Formula  Symmetry  Case  Functional  Remark  Result
ZrHfO₄  Pc  N-for-O substitution next to a Ti-for-Hf substitution, polar orthorhombic phase, Hf and Zr in alternate (001) planes, charge -1, on the O site with 2 Hf at 2.12 to 2.24 Å and 2 Zr at 2.15 to 2.26 Å  DFT (r2SCAN)  such values missed their lab check  ΔEB(O 1s) relative to the perfect crystal (initial state, mean of 2 atoms 2.2 Å from the defect centre) -0.12 eV; O 1s EB(defective) − EB(pristine) in the initial-state picture for an atom 2.3 Å from the defect centre -0.34 eV; O 1s EB(defective) − EB(pristine) in the initial-state picture for an atom 2.4 Å from the defect centre -0.02 eV; O 1s EB(defective) − EB(pristine) in the initial-state picture for an atom 2.6 Å from the defect centre -0.18 eV; O 1s EB(defective) − EB(pristine) in the initial-state picture for an atom 2.9 Å from the defect centre -0.17 eV; O 1s EB(defective) − EB(pristine) in the initial-state picture for an atom 3.2 Å from the defect centre -0.36 eV
m-HfO₂  -  Y-for-Hf substitution next to a Cu interstitial, charge 0  DFT (r2SCAN)  such values missed their lab check  O 1s EB(defective) − EB(pristine) in the initial-state picture for an atom 1.5 Å from the defect centre 0.30 eV; O 1s EB(defective) − EB(pristine) in the initial-state picture for an atom 1.6 Å from the defect centre -0.05 eV; O 1s EB(defective) − EB(pristine) in the initial-state picture for an atom 2.3 Å from the defect centre -0.28 eV; O 1s EB(defective) − EB(pristine) in the initial-state picture for an atom 2.5 Å from the defect centre -0.20 eV; O 1s EB(defective) − EB(pristine) in the initial-state picture for an atom 2.7 Å from the defect centre 0.45 eV; O 1s EB(defective) − EB(pristine) in the initial-state picture for an atom 3.1 Å from the defect centre -0.21 eV
m-ZrO₂  -  Ga-for-Zr substitution next to a F interstitial, charge -2, on the O site with 3 Zr at 2.05 to 2.16 Å  DFT (r2SCAN)  such values missed their lab check  O 1s EB(defective) − EB(pristine) in the initial-state picture for an atom 3.2 Å from the defect centre -0.49 eV; O 1s EB(defective) − EB(pristine) in the initial-state picture for an atom 3.3 Å from the defect centre -0.37 eV; O 1s EB(defective) − EB(pristine) in the initial-state picture for an atom 3.5 Å from the defect centre -0.49 eV; initial-state ΔEB(O 1s), defective minus perfect crystal, for a single atom 3.8 Å from the defect centre (lower signed value of 2 site types there) -0.62 eV; initial-state O 1s core-level binding energy shift relative to the pristine crystal for an atom 3.8 Å from the defect center (higher value of 2 inequivalent site types at that distance) -0.15 eV; O 1s EB(defective) − EB(pristine) in the initial-state picture for an atom 4.0 Å from the defect centre -0.50 eV
bixbyite In2O3  Ia-3  Zn on In's site next to Zr on In's site, charge 0, on the In site with 6 O at 2.18 Å and the In site with 6 O at 2.13 to 2.23 Å  DFT (r2SCAN)  such values missed their lab check  initial-state ΔEB(O 1s), defective minus perfect crystal, for a single atom 1.4 Å from the defect centre (lower signed value of 2 site types there) -0.21 eV; initial-state O 1s core-level binding energy shift relative to the pristine crystal for an atom 1.4 Å from the defect center (higher value of 2 inequivalent site types at that distance) -0.10 eV; O 1s EB(defective) − EB(pristine) in the initial-state picture for an atom 2.5 Å from the defect centre -0.23 eV; initial-state ΔEB(O 1s), defective minus perfect crystal, for a single atom 2.8 Å from the defect centre (lower signed value of 2 site types there) -0.26 eV; initial-state O 1s core-level binding energy shift relative to the pristine crystal for an atom 2.8 Å from the defect center (higher value of 2 inequivalent site types at that distance) 0.09 eV; O 1s EB(defective) − EB(pristine) in the initial-state picture for an atom 2.9 Å from the defect centre 0.02 eV